First-principles data

When an N atom (bonded to 2 C and Ti, and to Zr of the surface; one of 2 alike) of intact adsorbed Ti(NMe2)4 on bare monoclinic ZrO2(-111) (coverage 0.75 per nm²) is calculated with PBEsol ΔSCF on r2SCAN+rVV10 geometries (remark: not checked against measurements), the N 1s core-level shift (CLS) referenced to N bonded to 2 C and Ti in a free Ti(NMe2)4 molecule is -0.18 eV.
We ran PBEsol ΔSCF on HSE06 geometries on an N atom (bonded to 2 Al at 1.83 to 2.02 Å and 2 Ga at 1.90 Å; 4.6 Å from the defect's centre; 1.3 Å into the Al0.25Ga0.75N from the interface at the N face (000-1) of Al0.25Ga0.75N) at an N vacancy (charge 0; spin moment 1 μB; 5.8 Å into the Al0.25Ga0.75N from the interface at the N face (000-1) of Al0.25Ga0.75N) in a stack of Si$_{3}$N$_{4}$/Al$_{0.25}$Ga$_{0.75}$N (polar faces) (remark: atoms' shifts narrowly missed their lab check; one small model of the interface; the mean of any spin-split line) and found that its ΔBE(N 1s) vs. the interior average of defect-free Al$_{0.25}$Ga$_{0.75}$N is -0.29 eV.